Simulation summary

formula  space group  functional  remark  result
MgAl2Te4  C2  HSE06  -  hole conductivity effective mass (directional harmonic mean) 0.407 m₀
Ti3SnO8  Immm  PBEsol  -  hole conductivity effective mass (directional harmonic mean) 2.088 m₀; SnO2–TiO2 mixing energy (P42/mnm endmembers as reference) 28.54 meV atom⁻¹
Ir4SbAs3S4  R3  LDA  -  hole conductivity effective mass (directional harmonic mean) 0.519 m₀
Sb6S2Te7  C2/m  r²SCAN  doubtful: the gap is so narrow that the bands may be inverted  hole conductivity effective mass (directional harmonic mean) 0.327 m₀
Cu4ICl3  P-43m  PBEsol  -  hole conductivity effective mass (directional harmonic mean) 0.572 m₀; polycrystalline shear modulus in the Voigt-Reuss-Hill approximation 12.44 GPa; isotropic Young's modulus in the Voigt–Reuss–Hill (VRH) scheme 34.86 GPa; highest Gamma-point phonon wavenumber of the calculated cell 236.4 1/cm; CuI–CuCl mixing energy (F-43m endmembers as reference) 17.28 meV atom⁻¹; Poisson's ratio (Hill) 0.401
MgZn3Se3Te  R3m  PBEsol  -  hole conductivity effective mass (directional harmonic mean) 0.257 m₀; polycrystalline shear modulus in the Voigt-Reuss-Hill approximation 21.65 GPa; isotropic Young's modulus in the Voigt–Reuss–Hill (VRH) scheme 57.43 GPa; single-crystal elastic constant C11 91.51 GPa; single-crystal elastic constant C12 39.34 GPa
BaTl2W2O8  R-3m  r²SCAN  -  hole conductivity effective mass (directional harmonic mean) 1.241 m₀
LiScI4  C2/m  r2SCAN+D3(BJ)  doubtful  hole conductivity effective mass (directional harmonic mean) 0.961 m₀